Simulation summary

[RPBE ΔSCF on r²SCAN+rVV10 geometries] bare Pt(111), surface Pt atom (bonded to 9 Pt, and to Ta of the adsorbate; 0.1 Å above the adsorbate-free surface's top heavy atom; one of 2 alike) beside the adsorbed product of the step TaCl5 → TaCl4* + Cl*, coverage 0.94 per nm² (remark: its lab check passed, but had no case like this; the program warned about the relaxation's electronic state; the product may have lower forms): binding energy of the Pt 4f7/2 photoemission line (zero at the Fermi level, calibrated using one measured line) = 71.20 eV, XPS chemical shift of Pt 4f7/2 from the substrate component = 0.14 eV